DFT results

hexagonal CaHfCu₄Al₂ (P-6m2), neutral calcium antisite on the hafnium site, relative to the pure elements, supercell of 32 atoms by DFT (PBEsol) → formation energy E_f 0.99 eV
Pd5Se8 (I-4m2), neutral Pd-on-Se antisite (3-fold site), 26-atom cell, Pd-rich by MACE-MPA-0 (machine-learned potential) → formation energy E_f 0.20 eV
orthorhombic La₃SnSb₂ (Immm), neutral tin antisite on the antimony site, relative to the pure elements, supercell of 30 atoms by MACE-MPA-0 (machine-learned potential) → formation energy E_f 1.43 eV
tetragonal La₄SnSb₂ (I-42d), neutral antimony-site vacancy, relative to the pure elements, supercell of 28 atoms by PET-OMAD-S (machine-learned potential) → formation energy E_f 2.91 eV
triclinic La₆PtSe₃S₂ (P-1), neutral selenium-site vacancy (site 2 of 2), relative to the pure elements, supercell of 36 atoms by HSE06 hybrid DFT (remark: doubtful: it includes the strain energy of another functional's geometry) → formation energy E_f 4.86 eV
KGdPdO3 (C2/m), neutral Pd interstitial, 36-atom cell, from the pure elements by SevenNet-0 (machine-learned potential) → formation energy E_f 1.85 eV
trigonal Y₃IrAl₃SnGe (P3), neutral iridium antisite on the aluminum site, relative to the pure elements, supercell of 27 atoms by DFT (PBEsol) → formation energy E_f 0.45 eV
monoclinic Ga₃AlP₂Sb₂ (C2), neutral gallium antisite on the antimony site, relative to the pure elements, supercell of 32 atoms by MS0 (remark: doubtful: it includes the strain energy of another functional's geometry) → formation energy E_f 1.85 eV
triclinic RbCdGeAs₂ (P-1), neutral arsenic-site vacancy (site 4 of 4), relative to the pure elements, supercell of 40 atoms by PET-OMat-S+D3(BJ) (machine-learned potential) → formation energy E_f 1.22 eV
Pt2Cu3Zn3 (Pmmm), neutral Zn vacancy (site 2 of 3), 32-atom cell, from the pure elements by SevenNet-l3i5 (machine-learned potential) → formation energy E_f 1.23 eV
tetragonal Fe₇Co (I4/mmm), neutral cobalt-site vacancy, 32-atom supercell, Co-rich conditions by DFT (PBEsol) → formation energy E_f 2.49 eV
monoclinic Li₂HgHF₆ (C2/m), neutral lithium self-interstitial, relative to the pure elements, supercell of 30 atoms by DFT-LDA (remark: doubtful: it includes the strain energy of another functional's geometry) → formation energy E_f -5.09 eV
Ca4MgSn3 (C2/c), neutral N interstitial, 32-atom cell, from the pure elements by PET-OMAD-S (machine-learned potential) → formation energy E_f -0.11 eV
trigonal NbW₃S₇Se (P3m1), neutral sulfur antisite on the tungsten site (site 2 of 3), relative to the pure elements, supercell of 36 atoms by rev-vdW-DF2 → formation energy E_f 5.32 eV
monoclinic Cd₂Zn₂Se₃Te (Pm), neutral lithium in an interstitial position, relative to the pure elements, supercell of 32 atoms by r2SCAN+rVV10 → formation energy E_f 0.13 eV
tetragonal TiCo₂Al₂ (I4/mmm), neutral hydrogen in an interstitial position, relative to the pure elements, supercell of 25 atoms by r2SCAN meta-GGA → formation energy E_f -0.15 eV
NiAs-type AlP (P6₃/mmc), neutral phosphorus-site vacancy, 48-atom supercell, P-rich conditions by DFT-LDA (remark: doubtful: it includes the strain energy of another functional's geometry) → formation energy E_f 2.06 eV
orthorhombic Cs₃KCl₄ (Cmmm), neutral potassium-site vacancy, relative to the pure elements, supercell of 32 atoms by r2SCAN+D3(BJ)-ATM → formation energy E_f 5.74 eV
NaCu2H2Se2O10 (C2/m), neutral O vacancy (site 2 of 4), 34-atom cell, from the pure elements by r2SCAN meta-GGA → formation energy E_f 0.02 eV
monoclinic La₆Bi₃SbTe₂ (C2/m), neutral bismuth-site vacancy (site 2 of 2), relative to the pure elements, supercell of 36 atoms by r2SCAN meta-GGA → formation energy E_f 3.70 eV
monoclinic Sn₃Ge₄ (Cm), neutral germanium-site vacancy (site 3 of 8), 42-atom supercell, Ge-rich conditions by DFT-LDA (remark: doubtful: it includes the strain energy of another functional's geometry) → formation energy E_f 2.17 eV
trigonal Fe₂Si₃ (P-3m1), neutral silicon-site vacancy (6-fold site), 30-atom supercell, Si-rich conditions by mBEEF (remark: doubtful: it includes the strain energy of another functional's geometry) → formation energy E_f 1.37 eV
tetragonal SrRuIrGa₂ (I-4m2), neutral iridium antisite on the gallium site, relative to the pure elements, supercell of 25 atoms by r2SCAN meta-GGA → formation energy E_f 1.53 eV
BaSnO3 (R-3), neutral Ba vacancy, 40-atom cell, from the pure elements by MACE-MPA-0 (machine-learned potential) → formation energy E_f 4.94 eV